DFT results

| Crystal | Case | Method | Remark | ΔE‡ relative to the separated reactants [eV] | Barrier height measured from the adsorbed state [eV] |
|---|---|---|---|---|---|
| a-SiO<sub>2</sub> with an OH site density of 4.1 sites/nm² | reaction [C4H10O2Si]H* + MoCl5 → [C4H10O2Si]MoCl4* + HCl at a full inhibitor layer of butyltrihydroxysilane (bound by Si(nBu)(OH)3 + H* → SiC4H11O2* + H2O; 2.8 per nm²), lateral cell area: 1.45 nm² | HSE06-D3(BJ)//r2SCAN+rVV10 | not checked against measurements; an unconfirmed saddle; one patch of a glass that a learned potential made; the slab has a lower form | -0.07 | 1.06 |